DFT results

| Crystal | System | Functional | Remark | Result |
|---|---|---|---|---|
| elementary step CH$_3$CH$_2$CHC* → CH$_3$CHCHC* + H* on the Si-terminated (210) surface of TiSi (cell with b < c < a) | - | optB88-vdW//rev-vdW-DF2 | not checked against measurements | reaction energy (each species adsorbed separately) 0.00 eV |
| the reaction cyclo[CCCCHCHCH]* → CCHCHCHCC* on Si-terminated tetragonal WSi2(112) | - | r2SCAN+rVV10//rev-vdW-DF2 | not checked against measurements | reaction energy (each species adsorbed separately) 0.83 eV |
| HfO$_2$ with an amorphous structure | reaction Hf-O + HF → Hf-F + H-O of one molecule with one Hf-O bond, one typical site: 2.25 Å bond, attacked Hf with 7 O neighbors, leaving O with 4 Hf neighbors, angles to the bond 94°, 102° and 125° | PBE0-D3(BJ) on r2SCAN+rVV10 geometries | the same calculation in r2SCAN+rVV10 missed its lab check on reaction energies; a learned potential made the glass; other bonds change too; the search is unsure in glasses with a metal; the molecule splits at another bond first | reaction energy (from the free gas and the empty glass, negative if favourable) -0.40 eV |
| Mo(110) with 0.9 F/nm² on the terrace | etch step *MoOF2 + *F → MoOF3(g) (the Mo is an adatom, and takes F from the terrace), 1.12 nm^2 surface supercell | RPBE//r2SCAN+rVV10 | not checked against measurements; a structure isn't fully relaxed | reaction energy (to the adsorbed products, before desorption) 0.29 eV; reaction energy (to the adsorbed product in its lowest form found) 0.07 eV |